compound & case & functional & remark & oxygen–oxygen bond length [Å] & d_O-Co [Å] & H···acceptor distance of the hydrogen bond accepted from O [Å] & vertical offset Δz from the highest non-H atom of the pre-adsorption surface [Å] \\
\hline
hydroxylated α-cristobalite SiO$_{2}$(101) (single silanols, 4.9 OH/nm²) & O atom (in CoHO2; bonded to O and Co; accepting an H bond from O) of the adsorbed product of the step O-Co(C5H5)* + H2O2 → O-Co(OOH)* + CpH (earlier: CoCp2 binds at O-H and loses Cp as CpH), coverage 0.61 per nm² & r2SCAN+rVV10 & the product may have lower forms & 1.47 & 1.81 & 1.69 & 1.3 \\